Within GGA-PBEsol, InRh₂Pu₂ (100) in P4/mbm (film thickness 7.4 Å) is found to have a density of states within about 0.2 eV of the Fermi level of 3.047 states/eV per atom, a spin polarisation near the Fermi level of 80.60 % and a largest spin moment on one atom of 4.878 μB.

Bi₂AgS₃F (010) in P2₁/m (film thickness 3.9 Å) was studied in HSEsol+SOC, where its ionization potential equals 6.2 eV.